Q: What does r2SCAN+rVV10 give for SiH3(NiPr2) adsorbed on bare wurtzite ZnO(10-10) (coverage 0.75 per nm², intact) (remark: at best metastable, as a reacted form is lower in r2SCAN+rVV10)?
A: The shortest bond from adsorbate N to surface Zn is 2.20 Å, the largest Si-N bond length change, adsorbed minus free molecule is 0.064 Å, the largest C-N bond length change, adsorbed minus free molecule is 0.054 Å and the largest Si-H bond length change, adsorbed minus free molecule is 0.018 Å.